crystal  space group  case  method  remark  result
C  Fd-3m  Au on C's site, charge +1, spin 1, about C3v symmetry, nucleus: C with 4 C at 1.52 to 1.55 Å, 3.89 Å from the atom with the most spin, mean of 3 alike  PBEsol on HSE06 geometries  -  ¹³C Fermi contact term a 8.77 MHz; b(¹³C) (where A∥ = a + 2b) 1.39 MHz; integrated spin magnetization in the atom's Voronoi volume 0.021 electrons
4H-SiC  -  Se replacing C, 4H polytype, charge +1, spin 1/2, on the hexagonal site of C, about Cs symmetry, nucleus: C with 4 Si at 1.87 to 1.89 Å, 3.17 Å from the atom with the most spin  DD-PBE0 on HSE06 geometries  rough, as it's sensitive to the k-mesh  ¹³C Fermi contact term a 19.4 MHz; b(¹³C) (where A∥ = a + 2b) 1.36 MHz